a van der Waals stack of two oppositely oriented ZrSe$_{2}$ monolayers in the AbC AcB arrangement (under +4% biaxial strain, stacking listed bottom to top, anions in uppercase) was studied in LDA (remark: not checked against measurements), where its d$_{int}$ (distance between the layers' facing atomic planes) equals 2.936 Å, its electrostatic potential of the top vacuum region relative to the bottom one equals 63.3 mV, its rigid-layer shear mode frequency equals 13.4 cm-1, its interlayer breathing mode frequency in the rigid-layer approximation equals 33.7 cm-1 and its difference in mean electrostatic potential at the atomic sites (upper layer minus lower) equals 50.6 mV. a van der Waals stack of two oppositely oriented HfS$_{2}$ monolayers in the AbC AcB arrangement (P = 1 GPa along the layer normal, ABC notation starting at the bottom, uppercase for anion sites) was studied in rev-vdW-DF2 (remark: not checked against measurements; sensitive to the choice of valence shells), where its d$_{int}$ (distance between the layers' facing atomic planes) equals 2.890 Å. Within optB86b-vdW, an antiparallel bilayer of SnSe2 in AbC AcB stacking (sites lettered from the bottom, anions in capitals) (remark: not checked against measurements; sensitive to the choice of valence shells) is found to have a d$_{int}$ (distance between the layers' facing atomic planes) of 2.904 Å. Within r²SCAN+rVV10, a bilayer of α-In2Se3 (fourfold side up) on α-In2Se3 (fourfold side down) in AbBcA BcAaB stacking (sites labeled bottom to top, uppercase for anions and lowercase for cations) (remark: not checked against measurements) is found to have a d$_{int}$ (distance between the layers' facing atomic planes) of 3.035 Å, a rigid-layer shear mode frequency of 13.0 cm-1 and an interlayer breathing mode frequency in the rigid-layer approximation of 20.4 cm-1. 1L SnS$_{2}$ on 1L GaSe in parallel orientation with AbbA BcA registry (stacking written from the bottom layer up, anion sites capitalized, lattice mismatch fully accommodated by strain) was studied in rev-vdW-DF2 (remark: not checked against measurements; sensitive to the choice of valence shells), where its d$_{int}$ (distance between the layers' facing atomic planes) equals 3.058 Å. Within optB86b-vdW, a bilayer of WSSe (S-W-Se from the bottom) on WSSe (Se-W-S from the bottom) in AbA BaB stacking (sites labeled bottom to top, uppercase for anions and lowercase for cations) (remark: not checked against measurements; sensitive to the choice of valence shells) is found to have a d$_{int}$ (distance between the layers' facing atomic planes) of 3.061 Å. Within LDA, an antiparallel bilayer of ZrS2 on H-MoTe2 in AbA BaC stacking (sites lettered from the bottom, anions in capitals, strained to a common lattice) (remark: not checked against measurements; rough, as the gap is nearly or fully closed) is found to have a d$_{int}$ (distance between the layers' facing atomic planes) of 3.088 Å, an electrostatic potential of the top vacuum region relative to the bottom one of -463.9 mV, a rigid-layer shear mode frequency of 14.3 cm-1 and an interlayer breathing mode frequency in the rigid-layer approximation of 35.6 cm-1. 2L H-MoTe$_{2}$ (parallel, AbA BcB) (P = 1 GPa along the layer normal, ABC notation starting at the bottom, uppercase for anion sites) was studied in optB86b-vdW (remark: not checked against measurements; sensitive to the choice of valence shells), where its d$_{int}$ (distance between the layers' facing atomic planes) equals 3.303 Å. Within rev-vdW-DF2, a bilayer of H-MoSTe (S-Mo-Te from the bottom) on MoSe2 in AbA BcB stacking (stacking written from the bottom layer up, anion sites capitalized, lattice mismatch fully accommodated by strain) (remark: not checked against measurements; sensitive to the choice of valence shells) is found to have a d$_{int}$ (distance between the layers' facing atomic planes) of 2.995 Å. a van der Waals stack of two oppositely oriented SnS$_{2}$ monolayers in the AbC AcB arrangement (under -4% biaxial strain, stacking listed bottom to top, anions in uppercase) was studied in rev-vdW-DF2 (remark: not checked against measurements; sensitive to the choice of valence shells), where its d$_{int}$ (distance between the layers' facing atomic planes) equals 3.017 Å. Within optB86b-vdW, a bilayer of MoSSe (S-Mo-Se from the bottom) in AbA BaB stacking (sites lettered from the bottom, anions in capitals) (remark: not checked against measurements; sensitive to the choice of valence shells) is found to have a d$_{int}$ (distance between the layers' facing atomic planes) of 3.114 Å. Within r²SCAN+rVV10, a parallel bilayer of BN in Ab Bc stacking (at -1% biaxial strain, sites lettered from the bottom, anions in capitals) (remark: not checked against measurements) is found to have a d$_{int}$ (distance between the layers' facing atomic planes) of 3.290 Å, an electrostatic potential of the top vacuum region relative to the bottom one of 109.5 mV, a rigid-layer shear mode frequency of 35.8 cm-1, an interlayer breathing mode frequency in the rigid-layer approximation of 87.8 cm-1, a difference in mean electrostatic potential at the atomic sites (upper layer minus lower) of 107.2 mV and a 2D electron density lost by the bottom layer to the top layer of -2.86 ×10¹² cm⁻². Within r²SCAN+rVV10, 2L MoS$_{2}$ (3R, AbA/BcB) (P = 0.5 GPa along the layer normal, ABC notation starting at the bottom, uppercase for anion sites) (remark: not checked against measurements) is found to have a d$_{int}$ (distance between the layers' facing atomic planes) of 3.049 Å, an electrostatic potential of the top vacuum region relative to the bottom one of -62.2 mV, a rigid-layer shear mode frequency of 22.9 cm-1, an interlayer breathing mode frequency in the rigid-layer approximation of 39.5 cm-1, a K-point splitting of the top two valence bands of 67 meV and a difference in mean electrostatic potential at the atomic sites (upper layer minus lower) of -60.3 mV. Within LDA, a bilayer of α-In2Se3-type Ga2Se3 (fourfold side down) in AbBcA BcCaB stacking (sites labeled bottom to top, uppercase for anions and lowercase for cations) (remark: not checked against measurements; rough, as the gap is nearly or fully closed) is found to have a d$_{int}$ (distance between the layers' facing atomic planes) of 2.985 Å, an electrostatic potential of the top vacuum region relative to the bottom one of -2157.4 mV, a rigid-layer shear mode frequency of 14.8 cm-1 and an interlayer breathing mode frequency in the rigid-layer approximation of 22.6 cm-1. an antiparallel bilayer of MoSe2 in AbA BaB stacking (sites labeled bottom to top, uppercase for anions and lowercase for cations) was studied in rev-vdW-DF2 (remark: not checked against measurements; sensitive to the choice of valence shells), where its d$_{int}$ (distance between the layers' facing atomic planes) equals 3.165 Å. an antiparallel bilayer of CdI2-type ZnCl2 on H-MoTe2 in AbA BaC stacking (stacking written from the bottom layer up, anion sites capitalized, lattice mismatch fully accommodated by strain) was studied in LDA (remark: not checked against measurements), where its d$_{int}$ (distance between the layers' facing atomic planes) equals 3.273 Å, its electrostatic potential of the top vacuum region relative to the bottom one equals 144.3 mV, its rigid-layer shear mode frequency equals 16.3 cm-1 and its interlayer breathing mode frequency in the rigid-layer approximation equals 30.3 cm-1.